Calculated properties

Crystal; Space group; System; Functional; Result
full-Heusler MnFe2Si; -; -0.75% strain applied along the [001] axis; AM05; "average DOS within approximately ±0.2 eV of the Fermi level 0.995 states/eV per atom; mean magnitude of the group velocity on the Fermi surface 1.332 10⁵ m/s; spin polarization ratio near the Fermi energy 97.44 %; maximum local spin moment 2.447 μB; energy relative to the unstrained structure 0.121 meV per atom; σ (uniaxial, tension positive) -0.722 GPa"
TaWGe2; Pm, No. 6; -; HSE06; "average DOS within approximately ±0.2 eV of the Fermi level 0.389 states/eV per atom; mean magnitude of the group velocity on the Fermi surface 5.989 10⁵ m/s; polycrystalline shear modulus in the Voigt-Reuss-Hill approximation 60.28 GPa; aggregate Young's modulus Y (VRH) 163.5 GPa; Poisson's ratio (Hill) 0.356; longitudinal wave velocity of the polycrystalline aggregate 4.582 km s⁻¹"
2H-metallic silver; -; shear strain of +2.25% between the [11-20] and [0001] directions; LDA; "average DOS within approximately ±0.2 eV of the Fermi level 0.276 states/eV per atom; mean magnitude of the group velocity on the Fermi surface 13.41 10⁵ m/s; energy relative to the unstrained structure 0.348 meV per atom; shear stress component 0.575 GPa"
HfTiN; P3m1, No. 156; -; MS2; "average DOS within approximately ±0.2 eV of the Fermi level 0.894 states/eV per atom; mean magnitude of the group velocity on the Fermi surface 2.550 10⁵ m/s"
YTiPtPd; F-43m, No. 216; keeping the YScPtPd lattice; optB86b-vdW; "average DOS within approximately ±0.2 eV of the Fermi level 1.238 states/eV per atom; mean magnitude of the group velocity on the Fermi surface 2.914 10⁵ m/s"
CuIn4Sb4S; R3m; on the lattice of CdIn4Sb4S; r2SCAN; average DOS within approximately ±0.2 eV of the Fermi level 0.551 states/eV per atom
MgHfIrGa; F-43m, No. 216; -; PBEsol; "average DOS within approximately ±0.2 eV of the Fermi level 0.415 states/eV per atom; mean magnitude of the group velocity on the Fermi surface 4.560 10⁵ m/s; polycrystalline shear modulus in the Voigt-Reuss-Hill approximation 43.97 GPa; aggregate Young's modulus Y (VRH) 119.7 GPa; C11 166.1 GPa; C12 132.0 GPa"
AuCaBi; F-43m, No. 216; -; r2SCAN; average DOS within approximately ±0.2 eV of the Fermi level 0.100 states/eV per atom
Mg3AgZn2; P4/mmm, No. 123; -; PBEsol; "average DOS within approximately ±0.2 eV of the Fermi level 0.288 states/eV per atom; unscreened plasma energy averaged over polarisation directions 7.665 eV; intraband plasma energy for polarisation parallel to the basal plane 7.858 eV; intraband plasma frequency ωp (E ∥ c) 7.262 eV; ρ0λ averaged over transport directions 10.29 10⁻¹⁶ Ω m²; basal-plane ρλ 9.914 10⁻¹⁶ Ω m²"
BaFe2PAs; I4mm; +0.75% uniaxial strain along [100]; MS-PBEl; "average DOS within approximately ±0.2 eV of the Fermi level 0.578 states/eV per atom; energy relative to the unstrained structure 0.441 meV per atom; σ (uniaxial, tension positive) 1.012 GPa"
Ga2AlPSb2; P3m1, No. 156; -; PBEsol; average DOS within approximately ±0.2 eV of the Fermi level 0.047 states/eV per atom
tantalum diarsenide; P6422, No. 181; -; LDA; average DOS within approximately ±0.2 eV of the Fermi level 0.525 states/eV per atom
2H-tantalum disulphide; -; +3% strain along [1-100], no Poisson relaxation; r2SCAN; average DOS within approximately ±0.2 eV of the Fermi level 0.801 states/eV per atom
SrCu2In5; C2/m, No. 12; -; mBEEF; average DOS within approximately ±0.2 eV of the Fermi level 0.289 states/eV per atom
B2 rhodium aluminide; -; +1% strain applied along the [110] axis; HSE06; "average DOS within approximately ±0.2 eV of the Fermi level 0.175 states/eV per atom; mean magnitude of the group velocity on the Fermi surface 7.936 10⁵ m/s; energy relative to the unstrained structure 1.179 meV per atom; σ (uniaxial, tension positive) 2.980 GPa"
RuCo4Al5; P4/mmm, No. 123; -; SOGGA; average DOS within approximately ±0.2 eV of the Fermi level 0.386 states/eV per atom
TaW2; Cmcm, No. 63; -; HSEsol+SOC; average DOS within approximately ±0.2 eV of the Fermi level 0.352 states/eV per atom
LaAgBi2; P4/nmm, No. 129; -; WC; average DOS within approximately ±0.2 eV of the Fermi level 0.326 states/eV per atom
ScZrRuCo; P4mm, No. 99; -1.2% biaxial strain parallel to (100); optPBE-vdW; "average DOS within approximately ±0.2 eV of the Fermi level 0.438 states/eV per atom; energy relative to the unstrained structure 5.008 meV per atom; average in-plane stress (σxx + σyy)/2 (tensile > 0) -3.806 GPa"
linzhiite (iron disilicide); -; -; vdW-DF3-opt1; "average DOS within approximately ±0.2 eV of the Fermi level 0.403 states/eV per atom; mean magnitude of the group velocity on the Fermi surface 2.329 10⁵ m/s"
NbWGeC3; P3m1, No. 156; -; WC; average DOS within approximately ±0.2 eV of the Fermi level 0.444 states/eV per atom
TiCo3Ga4; P4/mmm, No. 123; -; r2SCAN; average DOS within approximately ±0.2 eV of the Fermi level 0.442 states/eV per atom
NbCu2; I4/mmm; on the lattice of NbPt2; vdW-DF; "average DOS within approximately ±0.2 eV of the Fermi level 1.187 states/eV per atom; mean magnitude of the group velocity on the Fermi surface 2.551 10⁵ m/s"
TaNi6Zn; P-6m2; -; LDA; average DOS within approximately ±0.2 eV of the Fermi level 0.607 states/eV per atom
MnFe2; Cmcm; +2.4% biaxial strain in the (100) plane; LDA; average DOS within approximately ±0.2 eV of the Fermi level 1.279 states/eV per atom
CaZr2Ir2; I4/mmm, No. 139; -; PBEsol; "average DOS within approximately ±0.2 eV of the Fermi level 0.709 states/eV per atom; polycrystalline shear modulus in the Voigt-Reuss-Hill approximation 34.37 GPa; aggregate Young's modulus Y (VRH) 94.61 GPa; C11 160.2 GPa; C12 110.4 GPa; C13 103.0 GPa"
Ta2CoIr3; R-3m, No. 166; -; r2SCAN; "average DOS within approximately ±0.2 eV of the Fermi level 1.235 states/eV per atom; polycrystalline shear modulus in the Voigt-Reuss-Hill approximation 132.6 GPa; aggregate Young's modulus Y (VRH) 348.0 GPa; C11 510.5 GPa; C12 242.3 GPa; C13 186.1 GPa"
SnBi3; Pmm2, No. 25; -; WC; average DOS within approximately ±0.2 eV of the Fermi level 0.610 states/eV per atom
Ag4AuSn; C2, No. 5; -3.6% strain along [001], no Poisson relaxation; r2SCAN; "average DOS within approximately ±0.2 eV of the Fermi level 0.263 states/eV per atom; σ (uniaxial, tension positive) -6.071 GPa"
WC-type niobium(III) nitride; -; -3% strain along [11-20], no Poisson relaxation; LDA; "average DOS within approximately ±0.2 eV of the Fermi level 0.115 states/eV per atom; energy relative to the unstrained structure 20.38 meV per atom; σ (uniaxial, tension positive) -21.11 GPa"
PdCuGa2; P4/mmm, No. 123; -; HSE06; "average DOS within approximately ±0.2 eV of the Fermi level 0.186 states/eV per atom; mean magnitude of the group velocity on the Fermi surface 12.63 10⁵ m/s"
Ga2InSb2; P-3m1, No. 164; -; LDA; average DOS within approximately ±0.2 eV of the Fermi level 0.381 states/eV per atom